Calculated properties

D022 TaNi3 (I4/mmm, #139) by Meep, on r²SCAN => extinction ratio of the wire grid at 193 nm 14.7 dB, WGP transmission T (λ = 193 nm) 31 %
Ge4SiO4Te2S4 (I-4), gap: HSE06, wavelength: 193, period: 100, width: 30, height: 150 by Meep, on r²SCAN with the gap of HSE06 => extinction ratio of the wire grid at 193 nm 27.8 dB, WGP transmission T (λ = 193 nm) 32 %
AuO (I41/a) by Meep, on r²SCAN with the gap of HSE06 => extinction ratio of the wire grid at 193 nm 37.4 dB, WGP transmission T (λ = 193 nm) 26 %
tetragonal O4 Rh1 V1 (I41md, #109) by Meep, on r²SCAN with the gap of HSE06 => extinction ratio of the wire grid at 193 nm 32.6 dB, WGP transmission T (λ = 193 nm) 27 %
monoclinic Cs2 Ge1 I1 S4 Sb1 (P21, #4) by Meep, on r²SCAN+rVV10 with the gap of HSE06 => extinction ratio of the wire grid at 193 nm 36.7 dB, WGP transmission T (λ = 193 nm) 27 %
rhombohedral Br2 Cu2 Se2 Sn1 (R-3m, #166) by Meep, on r²SCAN => extinction ratio of the wire grid at 193 nm 34.3 dB, WGP transmission T (λ = 193 nm) 28 %
Dy2Ti2O7 (P21) by Meep, on r²SCAN with the gap of HSE06 => extinction ratio of the wire grid at 193 nm 39.2 dB, WGP transmission T (λ = 193 nm) 26 %
hexagonal Cs1 O6 Sb1 Ti2 (P63, #173) by Meep, on r²SCAN with the gap of HSE06 => extinction ratio of the wire grid at 193 nm 41.8 dB, WGP transmission T (λ = 193 nm) 26 %
monoclinic Ge1 Hf1 S4 (C2/m, #12) by Meep, on r²SCAN with the gap of HSE06 => extinction ratio of the wire grid at 193 nm 35.9 dB, WGP transmission T (λ = 193 nm) 23 %
Ba2Fe4OS5 (P21), gap: HSE06, wavelength: 193, period: 100, width: 30, height: 135 by Meep, on r²SCAN with the gap of HSE06 => extinction ratio of the wire grid at 193 nm 44.5 dB, WGP transmission T (λ = 193 nm) 32 %
orthorhombic Ge3 Li1 N4 (Pbca, #61), gap: G0W0, wavelength: 193, period: 100, width: 30, height: 150 by Meep, on r²SCAN+rVV10 with the gap of G₀W₀@r²SCAN => extinction ratio of the wire grid at 193 nm 28.1 dB, WGP transmission T (λ = 193 nm) 21 %
Ge4SiO4TeSe5 (C2221) by Meep, on r²SCAN with the gap of HSE06 => extinction ratio of the wire grid at 193 nm 51.3 dB, WGP transmission T (λ = 193 nm) 27 %
monoclinic Ge4 O3 S5 (P2, #3) by Meep, on r²SCAN with the gap of HSE06 => extinction ratio of the wire grid at 193 nm 35.0 dB, WGP transmission T (λ = 193 nm) 27 %
orthorhombic Ge5 Ir3 Y2 (Ibam, #72), gap: HSE06, wavelength: 193, period: 100, width: 30, height: 150 by Meep, on r²SCAN => extinction ratio of the wire grid at 193 nm 26.0 dB, WGP transmission T (λ = 193 nm) 31 %
tetragonal Hf1 O3 Pb1 (I4/m, #87) by Meep, on r²SCAN with the gap of HSE06 => extinction ratio of the wire grid at 193 nm 35.4 dB, WGP transmission T (λ = 193 nm) 23 %
orthorhombic Co1 Ru1 (Pmma, #51) by Meep, on r²SCAN => extinction ratio of the wire grid at 193 nm 11.7 dB, WGP transmission T (λ = 193 nm) 29 %